Formula; Space group; Method; Remark; ΔE_mix vs. R3m FeCo₂Ni₂ and R3m FeCo₂Pd₂ [meV per atom]
Fe₃Co₆Ni₂Pd₄; Cm; r2SCAN meta-GGA; doubtful: it includes the strain energy of another functional's geometry; 23.17